{"compound": "Al2O3", "space_group": "No. 167", "system": "slip by 1/3[2-1-10] on (01-12), slip between atomic layers separated by 1.35 Å", "method": "r2SCAN", "remark": "not checked against measurements; a relaxation didn't converge; the crystal came apart on this path, so it's no barrier to slip", "γus (normal relaxation only) [mJ/m²]": 4649, "fraction of the full slip at which the generalized stacking fault energy peaks, relaxed only along the normal": 0.44, "maximum restoring stress, relaxation along the plane normal only [GPa]": 43.59}
{"compound": "TiSi", "space_group": "No. 62", "system": "slip by [010] on (101), interplanar spacing at the slip plane 1.02 Å, lattice parameters b < c < a", "method": "RPBE on r2SCAN geometries", "remark": "not checked against measurements", "γus (normal relaxation only) [mJ/m²]": 2600}
{"compound": "CoAl", "space_group": "Pm-3m", "system": "slip by 1/2[1-11] on (110)", "method": "PBEsol on r2SCAN geometries", "remark": "not checked against measurements", "unstable SFE with both in-plane and out-of-plane relaxation [mJ/m²]": 1276}
{"compound": "Ge", "space_group": "No. 227", "system": "slip by 1/2[1-10] on (111), shuffle plane, p-type with a carrier density of 10×10²⁰ cm⁻³", "method": "LDA on r2SCAN geometries", "remark": "not checked against measurements", "γus (normal relaxation only) [mJ/m²]": 1266}
{"compound": "AlSb", "space_group": "No. 216", "system": "slip by 1/2[1-10] on (111), shuffle-type slip, 10×10²⁰ e⁻/cm³ of free carriers", "method": "LDA on r2SCAN geometries", "remark": "not checked against measurements", "unstable SFE with both in-plane and out-of-plane relaxation [mJ/m²]": 500}
{"compound": "TaAl3", "space_group": "No. 139", "system": "slip by [100] on (010), slip between atomic layers separated by 1.92 Å", "method": "PBEsol on r2SCAN geometries", "remark": "not checked against measurements", "γus (normal relaxation only) [mJ/m²]": 2191}
{"compound": "GaN", "space_group": "No. 186", "system": "slip by 1/3[1-100] on (0001), glide set, εxx = εyy = +2% with z along the slip-plane normal", "method": "r2SCAN", "remark": "not checked against measurements", "γus (normal relaxation only) [mJ/m²]": 1706, "fraction of the full slip at which the generalized stacking fault energy peaks, relaxed only along the normal": 0.5, "maximum restoring stress, relaxation along the plane normal only [GPa]": 29.06, "generalised stacking fault energy at complete slip, with relaxation restricted to the normal direction [mJ/m²]": 62.0}
{"compound": "Ru", "space_group": "No. 225", "system": "slip by 1/6[11-2] on (111), on the plane adjacent to an intrinsic stacking fault (twinning path)", "method": "r2SCAN", "remark": "not checked against measurements", "unstable stacking fault energy (also relaxed sideways, relative to the perfect crystal) [mJ/m²]": 187, "fractional slip displacement at the energy maximum, with lateral as well as normal relaxation": 0.53}
{"compound": "PdSi", "space_group": "No. 62", "system": "slip by [010] on (001), slip between adjacent atomic layers 0.88 Å apart, cell setting with b < a < c", "method": "PBEsol on r2SCAN geometries", "remark": "not checked against measurements", "γus (normal relaxation only) [mJ/m²]": 1443}
{"compound": "BN", "space_group": "No. 216", "system": "slip by 1/2[1-10] on (111), on the shuffle plane, 3% out-of-plane compression, constant-stress work term included", "method": "PBEsol on r2SCAN geometries", "remark": "not checked against measurements", "γus (normal relaxation only) [mJ/m²]": 7843}
{"compound": "Ti", "space_group": "No. 194", "system": "slip by 1/3[-12-10] on (10-10), ε⊥ = +3% (tension positive), energies as enthalpies at the resulting constant normal stress", "method": "r2SCAN", "remark": "not checked against measurements; a lower, probably false magnetic state was set aside; this method probably overstates the magnetism; the true top may lie between two points", "γus (normal relaxation only) [mJ/m²]": 230, "fraction of the full slip at which the generalized stacking fault energy peaks, relaxed only along the normal": 0.32}
{"compound": "NbC", "space_group": "No. 225", "system": "slip by 1/6[-1-12] on (111)", "method": "r2SCAN", "remark": "not checked against measurements", "γus (normal relaxation only) [mJ/m²]": 1632, "fraction of the full slip at which the generalized stacking fault energy peaks, relaxed only along the normal": 0.55, "maximum restoring stress, relaxation along the plane normal only [GPa]": 24.97, "generalised stacking fault energy at complete slip, with relaxation restricted to the normal direction [mJ/m²]": 768}